Relaxed structures from a DFT study of these cases:
- MoF6 adsorbed on bare WC(0001), ending in W
- the reaction MoF6 → MoF4* + F* + F* (in which further bonds part too) on bare WC(0001), ending in W

They can include metastable forms and reference structures, such as a clean host or a free molecule. Learned potentials proposed many of the starting structures, and made any amorphous part.

A slab (C36F6MoW48), relaxed in r2SCAN+rVV10 with the first 36 atoms held:
91
Lattice="10.0706 0 0 -5.0353 8.7213 0 0 0 27.5" pbc="T T F"
W 0 0 6
W 5.035 0 6
W 2.518 1.454 6
W 7.553 1.454 6
W 0 2.907 6
W 5.035 2.907 6
W -2.518 4.361 6
W 2.518 4.361 6
W 0 5.814 6
W 5.035 5.814 6
W -2.518 7.268 6
W 2.518 7.268 6
C 1.678 0 7.416
C 6.714 0 7.416
C -0.839 1.454 7.416
C 4.196 1.454 7.416
C 1.678 2.907 7.416
C 6.714 2.907 7.416
C -0.839 4.361 7.416
C 4.196 4.361 7.416
C -3.357 5.814 7.416
C 1.678 5.814 7.416
C -0.839 7.268 7.416
C 4.196 7.268 7.416
W 0 0 8.833
W 5.035 0 8.833
W 2.518 1.454 8.833
W 7.553 1.454 8.833
W 0 2.907 8.833
W 5.035 2.907 8.833
W -2.518 4.361 8.833
W 2.518 4.361 8.833
W 0 5.814 8.833
W 5.035 5.814 8.833
W -2.518 7.268 8.833
W 2.518 7.268 8.833
C 6.714 2.907 10.25
C 1.679 5.814 10.25
C 1.678 0 10.258
C 6.713 0 10.25
C -0.837 1.451 10.253
C 4.193 1.453 10.253
C 1.679 2.904 10.253
C -0.839 4.36 10.25
C 4.197 4.362 10.25
C -3.356 5.817 10.253
C -0.842 7.268 10.253
C 4.198 7.27 10.253
W 0.004 0 11.678
W 5.031 0 11.669
W 2.516 1.451 11.678
W 7.554 1.453 11.666
W 0.002 2.903 11.669
W 5.034 2.906 11.666
W -2.518 4.363 11.666
W 2.518 4.359 11.666
W -0.002 5.815 11.666
W 5.038 5.818 11.669
W -2.52 7.271 11.678
W 2.519 7.269 11.666
C 1.678 0 13.146
C 6.711 0 13.092
C -0.831 1.441 13.105
C 4.181 1.453 13.105
C 1.686 2.894 13.105
C 6.714 2.907 13.091
C -0.838 4.359 13.092
C 4.197 4.363 13.092
C -3.35 5.828 13.105
C 1.678 5.814 13.091
C -0.854 7.268 13.105
C 4.204 7.281 13.105
W 5.062 0 14.448
W 7.546 1.462 14.448
W -0.013 2.93 14.448
W 5.046 2.909 14.448
W 2.514 4.371 14.448
W 7.549 4.35 14.448
W 0.011 5.812 14.448
W 5.022 5.791 14.448
W 2.51 7.26 14.448
W 10.038 0 14.525
W 2.534 1.482 14.524
W -2.501 7.24 14.524
F 0.229 0 16.617
F 2.403 1.255 16.618
F -2.632 7.466 16.617
Mo 1.679 0 17.965
F 3.269 0.001 18.886
F 0.886 1.375 18.891
F -4.152 7.346 18.889

A slab (C36F6MoW48), relaxed in r2SCAN+rVV10 with the first 36 atoms held:
91
Lattice="10.0706 0 0 -5.0353 8.7213 0 0 0 27.5" pbc="T T F"
W 0 0 6
W 5.035 0 6
W 2.518 1.454 6
W 7.553 1.454 6
W 0 2.907 6
W 5.035 2.907 6
W -2.518 4.361 6
W 2.518 4.361 6
W 0 5.814 6
W 5.035 5.814 6
W -2.518 7.268 6
W 2.518 7.268 6
C 1.678 0 7.416
C 6.714 0 7.416
C -0.839 1.454 7.416
C 4.196 1.454 7.416
C 1.678 2.907 7.416
C 6.714 2.907 7.416
C -0.839 4.361 7.416
C 4.196 4.361 7.416
C -3.357 5.814 7.416
C 1.678 5.814 7.416
C -0.839 7.268 7.416
C 4.196 7.268 7.416
W 0 0 8.833
W 5.035 0 8.833
W 2.518 1.454 8.833
W 7.553 1.454 8.833
W 0 2.907 8.833
W 5.035 2.907 8.833
W -2.518 4.361 8.833
W 2.518 4.361 8.833
W 0 5.814 8.833
W 5.035 5.814 8.833
W -2.518 7.268 8.833
W 2.518 7.268 8.833
C 6.714 -0.001 10.248
C 6.714 2.908 10.248
C -0.837 1.454 10.254
C 4.196 1.454 10.256
C 1.677 2.909 10.261
C -0.838 4.36 10.251
C 4.192 4.363 10.255
C -3.355 5.822 10.255
C 1.68 5.807 10.255
C -0.843 7.266 10.255
C 4.198 7.268 10.251
C -3.358 8.72 10.261
W 0 0.001 11.671
W 2.515 1.454 11.666
W 7.552 1.454 11.66
W 0 2.907 11.671
W 5.037 2.913 11.664
W -2.517 4.366 11.657
W 2.517 4.356 11.687
W 0.002 5.808 11.667
W 5.038 5.82 11.667
W -2.518 7.273 11.687
W 2.518 7.263 11.656
W 0.002 8.716 11.664
C -0.833 1.454 13.098
C 4.221 1.454 13.088
C 6.716 2.917 13.08
C -0.841 4.35 13.092
C 4.191 4.365 13.109
C -3.352 5.839 13.102
C 1.683 5.79 13.102
C -0.844 7.263 13.11
C 4.194 7.277 13.091
C 1.68 8.712 13.08
C 1.656 0.004 13.154
C 1.657 2.904 13.155
W 7.558 1.454 14.421
W 5.092 2.944 14.444
W 7.532 4.377 14.425
W -0.026 5.832 14.444
W 5.01 5.797 14.443
W 2.496 7.252 14.424
W 0.056 8.685 14.445
W 10.005 0.007 14.514
W 2.504 1.454 14.459
W -0.064 2.898 14.517
W 2.541 4.402 14.57
W -2.496 7.228 14.57
F 4.34 1.454 15.798
F 2.311 3.692 16.451
F -2.73 7.946 16.456
F 9.981 0.118 16.656
Mo 1.354 1.441 16.662
F -0.078 2.777 16.662
F 2.785 1.45 17.812

A slab (C36F6MoW48), relaxed in r2SCAN+rVV10 with the first 36 atoms held:
91
Lattice="10.0706 0 0 -5.0353 8.7213 0 0 0 27.5" pbc="T T F"
W 0 0 6
W 5.035 0 6
W 2.518 1.454 6
W 7.553 1.454 6
W 0 2.907 6
W 5.035 2.907 6
W -2.518 4.361 6
W 2.518 4.361 6
W 0 5.814 6
W 5.035 5.814 6
W -2.518 7.268 6
W 2.518 7.268 6
C 1.678 0 7.416
C 6.714 0 7.416
C -0.839 1.454 7.416
C 4.196 1.454 7.416
C 1.678 2.907 7.416
C 6.714 2.907 7.416
C -0.839 4.361 7.416
C 4.196 4.361 7.416
C -3.357 5.814 7.416
C 1.678 5.814 7.416
C -0.839 7.268 7.416
C 4.196 7.268 7.416
W 0 0 8.833
W 5.035 0 8.833
W 2.518 1.454 8.833
W 7.553 1.454 8.833
W 0 2.907 8.833
W 5.035 2.907 8.833
W -2.518 4.361 8.833
W 2.518 4.361 8.833
W 0 5.814 8.833
W 5.035 5.814 8.833
W -2.518 7.268 8.833
W 2.518 7.268 8.833
C 1.678 0 10.25
C 6.715 0.003 10.252
C -0.84 1.455 10.256
C 4.197 1.454 10.25
C 1.675 2.907 10.253
C 6.715 2.907 10.255
C -0.84 4.359 10.255
C 4.197 4.36 10.25
C -3.355 5.812 10.253
C 1.678 5.814 10.25
C -0.839 7.267 10.25
C 4.196 7.269 10.25
W -0.002 0.003 11.669
W 5.037 0.001 11.666
W 2.516 1.455 11.666
W 7.555 1.458 11.678
W -0.005 2.907 11.678
W 5.039 2.907 11.669
W -2.515 4.357 11.678
W 2.516 4.36 11.666
W -0.002 5.811 11.669
W 5.037 5.813 11.666
W -2.518 7.266 11.666
W 2.518 7.27 11.666
C 6.722 0.014 13.101
C -0.845 1.464 13.125
C 4.195 1.455 13.093
C 1.662 2.907 13.102
C 6.725 2.907 13.125
C -0.845 4.351 13.125
C 4.195 4.359 13.093
C -3.349 5.8 13.102
C 1.677 5.816 13.093
C -0.838 7.268 13.093
C 4.198 7.268 13.093
C -3.358 8.72 13.093
W 2.526 1.45 14.448
W 5.013 2.907 14.447
W 2.526 4.364 14.448
W 0.011 5.834 14.447
W 5.028 5.82 14.448
W -2.519 7.276 14.448
W 2.516 7.259 14.448
W -5.024 8.702 14.447
W -0.007 8.716 14.448
W 7.537 1.427 14.523
W 0.031 2.907 14.523
W -2.533 4.388 14.523
F 7.665 1.645 16.62
F -0.222 2.907 16.62
F -2.407 4.169 16.62
Mo -1.678 2.907 17.955
F -0.885 1.534 18.885
F 6.807 2.906 18.886
F -0.885 4.279 18.886

A slab (C36F6MoW48), relaxed in r2SCAN+rVV10 with the first 36 atoms held:
91
Lattice="10.0706 0 0 -5.0353 8.7213 0 0 0 27.5" pbc="T T F"
W 0 0 6
W 5.035 0 6
W 2.518 1.454 6
W 7.553 1.454 6
W 0 2.907 6
W 5.035 2.907 6
W -2.518 4.361 6
W 2.518 4.361 6
W 0 5.814 6
W 5.035 5.814 6
W -2.518 7.268 6
W 2.518 7.268 6
C 1.678 0 7.416
C 6.714 0 7.416
C -0.839 1.454 7.416
C 4.196 1.454 7.416
C 1.678 2.907 7.416
C 6.714 2.907 7.416
C -0.839 4.361 7.416
C 4.196 4.361 7.416
C -3.357 5.814 7.416
C 1.678 5.814 7.416
C -0.839 7.268 7.416
C 4.196 7.268 7.416
W 0 0 8.833
W 5.035 0 8.833
W 2.518 1.454 8.833
W 7.553 1.454 8.833
W 0 2.907 8.833
W 5.035 2.907 8.833
W -2.518 4.361 8.833
W 2.518 4.361 8.833
W 0 5.814 8.833
W 5.035 5.814 8.833
W -2.518 7.268 8.833
W 2.518 7.268 8.833
C -0.839 1.452 10.246
C 1.68 2.906 10.248
C 6.713 2.907 10.245
C -0.837 4.364 10.248
C 4.194 4.361 10.246
C -3.355 5.818 10.248
C 4.194 7.269 10.249
C 4.196 1.45 10.252
C 1.676 5.816 10.252
C -0.839 7.268 10.258
C -3.354 8.72 10.252
C 1.675 8.72 10.252
W 7.552 1.449 11.661
W 2.519 1.451 11.677
W 0.003 2.909 11.661
W 5.032 2.904 11.661
W -2.516 4.364 11.661
W 2.512 4.363 11.665
W 0 5.82 11.683
W 5.035 5.818 11.661
W -2.513 7.271 11.683
W 2.515 7.268 11.678
W -5.03 8.717 11.665
W -0.002 8.719 11.687
C 1.693 0.007 13.114
C -0.837 1.45 13.072
C 4.178 1.453 13.105
C 1.691 2.89 13.09
C 6.715 2.91 13.08
C -0.835 4.364 13.086
C 4.192 4.361 13.072
C -3.356 5.821 13.086
C 1.678 5.83 13.115
C -0.839 7.268 13.141
C 4.175 7.27 13.09
C 1.686 8.705 13.106
W 7.569 1.484 14.43
W -0.006 2.889 14.43
W 5.054 2.936 14.43
W 2.519 4.354 14.433
W 7.55 4.355 14.429
W 5.023 5.801 14.43
W 5.029 8.718 14.434
W 5.075 0.07 14.516
W -0.014 5.751 14.526
W -2.565 7.226 14.526
W 2.505 1.479 14.579
W 2.545 7.27 14.58
F 2.646 1.315 16.484
F 2.325 7.307 16.485
F 5.213 0.308 16.656
F 0.124 5.672 16.71
F -2.681 7.302 16.715
Mo -0.772 7.362 16.665
F -0.693 7.445 18.58

A slab (C36F6MoW48), relaxed in r2SCAN+rVV10 with the first 36 atoms held:
91
Lattice="10.0706 0 0 -5.0353 8.7213 0 0 0 27.5" pbc="T T F"
W 0 0 6
W 5.035 0 6
W 2.518 1.454 6
W 7.553 1.454 6
W 0 2.907 6
W 5.035 2.907 6
W -2.518 4.361 6
W 2.518 4.361 6
W 0 5.814 6
W 5.035 5.814 6
W -2.518 7.268 6
W 2.518 7.268 6
C 1.678 0 7.416
C 6.714 0 7.416
C -0.839 1.454 7.416
C 4.196 1.454 7.416
C 1.678 2.907 7.416
C 6.714 2.907 7.416
C -0.839 4.361 7.416
C 4.196 4.361 7.416
C -3.357 5.814 7.416
C 1.678 5.814 7.416
C -0.839 7.268 7.416
C 4.196 7.268 7.416
W 0 0 8.833
W 5.035 0 8.833
W 2.518 1.454 8.833
W 7.553 1.454 8.833
W 0 2.907 8.833
W 5.035 2.907 8.833
W -2.518 4.361 8.833
W 2.518 4.361 8.833
W 0 5.814 8.833
W 5.035 5.814 8.833
W -2.518 7.268 8.833
W 2.518 7.268 8.833
C 6.713 0.003 10.249
C 9.232 1.451 10.25
C 1.68 2.906 10.249
C 1.676 5.813 10.249
C 4.199 1.459 10.254
C 6.714 2.914 10.26
C -0.846 4.36 10.255
C 4.2 4.362 10.258
C 6.714 5.811 10.269
C -0.844 7.269 10.254
C 4.198 7.263 10.253
C -3.354 8.718 10.254
W 5.034 0.007 11.662
W 2.523 1.455 11.662
W 7.554 1.457 11.662
W -0.001 2.904 11.658
W 5.042 2.915 11.678
W 2.519 4.359 11.661
W 7.549 4.363 11.694
W -0.008 5.814 11.662
W 5.038 5.809 11.684
W -2.52 7.264 11.683
W 2.514 7.268 11.656
W -5.031 8.714 11.665
C 6.712 0.007 13.082
C -0.832 1.442 13.084
C 4.213 1.483 13.104
C 1.683 2.901 13.083
C 6.71 2.912 13.131
C -0.842 4.35 13.102
C 4.203 4.36 13.119
C 1.666 5.813 13.079
C -0.841 7.276 13.098
C 4.189 7.256 13.094
C -3.35 8.72 13.1
C 6.7 5.796 13.192
W 10.055 0.008 14.449
W 2.516 1.438 14.44
W 7.566 1.425 14.43
W 0.022 2.895 14.43
W 2.481 4.36 14.432
W 0.036 5.805 14.436
W 2.496 7.28 14.428
W -0.006 8.717 14.439
W 4.898 5.837 14.529
W -2.472 7.33 14.488
W 5.028 2.897 14.554
W -2.45 4.295 14.553
F -2.698 5.936 16.085
F 5.055 2.948 16.595
F 4.892 5.921 16.655
F 7.696 3.599 16.776
Mo 6.141 4.584 17.33
F -3.178 5.812 18.52
F 5.318 3.842 18.785

A slab (C36F6MoW48), relaxed in r2SCAN+rVV10 with the first 36 atoms held:
91
Lattice="10.0706 0 0 -5.0353 8.7213 0 0 0 27.5" pbc="T T F"
W 0 0 6
W 5.035 0 6
W 2.518 1.454 6
W 7.553 1.454 6
W 0 2.907 6
W 5.035 2.907 6
W -2.518 4.361 6
W 2.518 4.361 6
W 0 5.814 6
W 5.035 5.814 6
W -2.518 7.268 6
W 2.518 7.268 6
C 1.678 0 7.416
C 6.714 0 7.416
C -0.839 1.454 7.416
C 4.196 1.454 7.416
C 1.678 2.907 7.416
C 6.714 2.907 7.416
C -0.839 4.361 7.416
C 4.196 4.361 7.416
C -3.357 5.814 7.416
C 1.678 5.814 7.416
C -0.839 7.268 7.416
C 4.196 7.268 7.416
W 0 0 8.833
W 5.035 0 8.833
W 2.518 1.454 8.833
W 7.553 1.454 8.833
W 0 2.907 8.833
W 5.035 2.907 8.833
W -2.518 4.361 8.833
W 2.518 4.361 8.833
W 0 5.814 8.833
W 5.035 5.814 8.833
W -2.518 7.268 8.833
W 2.518 7.268 8.833
C 1.673 0.001 10.248
C 4.197 1.455 10.25
C 1.68 2.909 10.248
C -0.839 4.361 10.248
C 6.709 5.811 10.248
C -0.839 7.269 10.245
C -0.838 1.452 10.258
C 6.712 2.907 10.255
C 4.198 4.359 10.253
C 1.684 5.819 10.251
C 4.193 7.268 10.257
C 1.68 8.72 10.257
W 5.037 0 11.663
W 2.518 1.451 11.662
W 7.557 1.454 11.673
W 0.006 2.906 11.665
W 5.032 2.906 11.678
W 2.524 4.365 11.666
W 7.547 4.361 11.664
W 0.005 5.818 11.659
W 5.025 5.813 11.674
W -2.523 7.268 11.652
W 2.519 7.273 11.687
W 5.032 8.72 11.685
C -0.805 1.443 13.111
C 4.196 1.453 13.099
C 1.683 2.908 13.074
C 6.688 2.911 13.1
C 4.208 4.333 13.118
C -0.826 4.366 13.085
C 1.701 5.84 13.102
C 6.702 5.802 13.073
C -0.852 7.259 13.06
C 4.179 7.277 13.137
C -3.376 8.714 13.082
C 1.667 8.72 13.139
W 2.504 1.452 14.427
W -2.503 4.379 14.45
W 2.51 4.354 14.441
W 0.005 5.833 14.426
W -2.532 7.228 14.412
W 7.547 1.503 14.458
W 5.017 2.88 14.547
W 0.03 2.981 14.454
W 5.034 5.792 14.457
W -0.093 8.689 14.473
W 2.49 7.25 14.573
W -4.98 8.69 14.596
F -1.551 2.988 15.928
F -0.04 0.137 16.477
Mo 6.518 0.759 16.62
F -0.281 8.586 16.562
F 2.264 7.582 16.678
F 5.422 2.431 16.773
F 7.941 1.273 17.677

A slab (C36F6MoW48, net moment 0.9 μB), relaxed in r2SCAN+rVV10 with the first 36 atoms held:
91
Lattice="10.0706 0 0 -5.0353 8.7213 0 0 0 27.5" pbc="T T F"
W 0 0 6
W 5.035 0 6
W 2.518 1.454 6
W 7.553 1.454 6
W 0 2.907 6
W 5.035 2.907 6
W -2.518 4.361 6
W 2.518 4.361 6
W 0 5.814 6
W 5.035 5.814 6
W -2.518 7.268 6
W 2.518 7.268 6
C 1.678 0 7.416
C 6.714 0 7.416
C -0.839 1.454 7.416
C 4.196 1.454 7.416
C 1.678 2.907 7.416
C 6.714 2.907 7.416
C -0.839 4.361 7.416
C 4.196 4.361 7.416
C -3.357 5.814 7.416
C 1.678 5.814 7.416
C -0.839 7.268 7.416
C 4.196 7.268 7.416
W 0 0 8.833
W 5.035 0 8.833
W 2.518 1.454 8.833
W 7.553 1.454 8.833
W 0 2.907 8.833
W 5.035 2.907 8.833
W -2.518 4.361 8.833
W 2.518 4.361 8.833
W 0 5.814 8.833
W 5.035 5.814 8.833
W -2.518 7.268 8.833
W 2.518 7.268 8.833
C 4.197 1.454 10.25
C 1.677 5.814 10.25
C 1.677 0 10.25
C 6.715 0.003 10.252
C -0.84 1.455 10.256
C 1.675 2.907 10.252
C 6.716 2.907 10.256
C -0.84 4.359 10.256
C 4.197 4.36 10.25
C -3.355 5.811 10.252
C -0.839 7.267 10.25
C 4.196 7.269 10.25
W -0.002 0.004 11.669
W 5.037 0.001 11.666
W 2.516 1.455 11.666
W 7.556 1.458 11.679
W -0.005 2.907 11.679
W 5.04 2.907 11.668
W -2.515 4.356 11.678
W 2.516 4.36 11.666
W -0.002 5.81 11.669
W 5.037 5.814 11.666
W -2.518 7.266 11.666
W 2.517 7.27 11.666
C 6.723 0.016 13.099
C -0.846 1.467 13.127
C 4.196 1.456 13.091
C 1.661 2.907 13.099
C 6.727 2.907 13.125
C -0.845 4.348 13.127
C 4.195 4.36 13.091
C -3.347 5.797 13.101
C 1.677 5.816 13.091
C -0.838 7.268 13.091
C 4.198 7.269 13.092
C -3.358 8.72 13.092
W 2.526 1.452 14.446
W 5.01 2.909 14.446
W 2.527 4.363 14.446
W 0.011 5.838 14.447
W 5.029 5.821 14.447
W -2.52 7.276 14.447
W 2.515 7.26 14.447
W -5.024 8.7 14.449
W -0.006 8.715 14.446
W 7.534 1.426 14.533
W 0.037 2.907 14.535
W 7.534 4.386 14.529
F 7.597 1.624 16.603
F -0.138 2.94 16.599
F 7.642 4.179 16.608
Mo -1.665 2.907 17.963
F 9.198 1.433 18.701
F -0.961 4.343 18.876
F 6.868 2.936 19.006

A slab (C36F6MoW48), relaxed in r2SCAN+rVV10 with the first 36 atoms held:
91
Lattice="10.0706 0 0 -5.0353 8.7213 0 0 0 27.5" pbc="T T F"
W 0 0 6
W 5.035 0 6
W 2.518 1.454 6
W 7.553 1.454 6
W 0 2.907 6
W 5.035 2.907 6
W -2.518 4.361 6
W 2.518 4.361 6
W 0 5.814 6
W 5.035 5.814 6
W -2.518 7.268 6
W 2.518 7.268 6
C 1.678 0 7.416
C 6.714 0 7.416
C -0.839 1.454 7.416
C 4.196 1.454 7.416
C 1.678 2.907 7.416
C 6.714 2.907 7.416
C -0.839 4.361 7.416
C 4.196 4.361 7.416
C -3.357 5.814 7.416
C 1.678 5.814 7.416
C -0.839 7.268 7.416
C 4.196 7.268 7.416
W 0 0 8.833
W 5.035 0 8.833
W 2.518 1.454 8.833
W 7.553 1.454 8.833
W 0 2.907 8.833
W 5.035 2.907 8.833
W -2.518 4.361 8.833
W 2.518 4.361 8.833
W 0 5.814 8.833
W 5.035 5.814 8.833
W -2.518 7.268 8.833
W 2.518 7.268 8.833
C 1.678 0 10.259
C 6.714 0.002 10.253
C 4.194 1.454 10.26
C 9.23 1.453 10.257
C 1.678 2.906 10.255
C 6.713 2.909 10.255
C -0.841 4.36 10.26
C 4.195 4.361 10.257
C -3.357 5.814 10.259
C 1.679 5.813 10.253
C -0.839 7.268 10.253
C 4.198 7.268 10.255
W 5.04 -0.001 11.665
W 2.512 1.452 11.672
W 7.553 1.456 11.667
W -0.001 2.901 11.668
W 5.034 2.913 11.668
W 2.517 4.358 11.667
W 7.547 4.363 11.672
W 0.005 5.815 11.665
W 5.035 5.816 11.667
W -2.517 7.268 11.667
W 2.524 7.268 11.661
W 5.035 8.72 11.667
C 1.654 0.008 13.122
C 6.715 0 13.098
C 9.237 1.438 13.11
C 4.192 1.453 13.119
C 1.679 2.904 13.106
C 6.714 2.911 13.106
C -0.843 4.361 13.119
C 4.202 4.377 13.11
C 1.679 5.814 13.098
C 6.689 5.807 13.122
C -0.817 7.268 13.088
C 4.209 7.268 13.114
W 7.556 1.44 14.45
W 2.521 4.374 14.45
W 2.507 7.268 14.428
W 10.035 0.012 14.523
W 2.482 1.485 14.468
W 0.025 2.887 14.457
W 5.061 2.927 14.457
W 7.518 4.33 14.468
W 4.999 5.803 14.523
W 0.016 5.852 14.458
W -2.526 7.268 14.482
W 0.016 8.684 14.458
F 4.203 1.464 15.838
F -0.832 4.35 15.838
F 5.014 5.988 16.644
F 5.013 8.547 16.644
Mo -3.507 7.269 16.751
F -2.591 5.898 17.606
F -2.594 8.64 17.606

A slab (C36F6MoW48), relaxed in r2SCAN+rVV10 with the first 36 atoms held:
91
Lattice="10.0706 0 0 -5.0353 8.7213 0 0 0 27.5" pbc="T T F"
W 0 0 6
W 5.035 0 6
W 2.518 1.454 6
W 7.553 1.454 6
W 0 2.907 6
W 5.035 2.907 6
W -2.518 4.361 6
W 2.518 4.361 6
W 0 5.814 6
W 5.035 5.814 6
W -2.518 7.268 6
W 2.518 7.268 6
C 1.679 0 7.416
C 6.714 0 7.416
C -0.839 1.454 7.416
C 4.196 1.454 7.416
C 1.679 2.907 7.416
C 6.714 2.907 7.416
C -0.839 4.361 7.416
C 4.196 4.361 7.416
C -3.357 5.814 7.416
C 1.679 5.814 7.416
C -0.839 7.268 7.416
C 4.196 7.268 7.416
W 0 0 8.833
W 5.035 0 8.833
W 2.518 1.454 8.833
W 7.553 1.454 8.833
W 0 2.907 8.833
W 5.035 2.907 8.833
W -2.518 4.361 8.833
W 2.518 4.361 8.833
W 0 5.814 8.833
W 5.035 5.814 8.833
W -2.518 7.268 8.833
W 2.518 7.268 8.833
C -0.838 1.456 10.248
C 4.197 1.451 10.248
C 6.71 0 10.25
C 1.675 2.907 10.25
C 6.716 2.915 10.251
C -0.84 4.365 10.265
C 4.198 4.365 10.25
C -3.355 5.814 10.268
C 1.674 5.814 10.255
C -0.84 7.264 10.265
C 4.198 7.263 10.25
C -3.354 8.713 10.251
W 2.516 1.45 11.651
W 7.551 1.457 11.651
W 0 2.909 11.671
W 5.033 2.911 11.655
W -2.517 4.367 11.69
W 2.52 4.359 11.66
W 0.004 5.814 11.689
W 5.038 5.814 11.679
W -2.518 7.261 11.69
W 2.52 7.269 11.66
W 0 8.719 11.671
W 5.033 8.717 11.655
C 1.659 0.006 13.069
C 6.71 0.001 13.088
C 9.23 1.442 13.082
C 4.194 1.465 13.082
C 1.675 2.906 13.088
C 6.694 2.901 13.069
C 4.205 4.376 13.094
C 1.679 5.814 13.085
C 4.205 7.253 13.094
C -0.814 4.369 13.157
C 6.694 5.814 13.179
C -0.814 7.259 13.157
W -0.012 0.02 14.426
W 7.526 1.415 14.412
W 2.491 1.492 14.412
W 5.023 2.888 14.426
W 2.541 4.358 14.43
W 2.541 7.27 14.429
W 5.041 0.077 14.478
W 0.006 2.83 14.478
W 7.554 4.259 14.499
W -2.517 7.369 14.499
W 0.134 5.815 14.562
W 5.003 5.814 14.594
F -1.135 3.735 16.058
F -1.136 7.895 16.06
F 5.242 5.814 16.503
Mo -2.114 5.816 16.704
F -0.105 5.815 16.66
F 7.183 4.463 17.709
F -2.888 7.169 17.709
